First-principles data

We ran r2SCAN-D4//ωB97X-D3(BJ) on the gas-phase ion-pair formation e⁻ + BCl2(OPh) → BCl2⁺ + OPh⁻ + e⁻ (remark: not checked against measurements) and found that its thermochemical threshold energy at 0 K is 9.90 eV.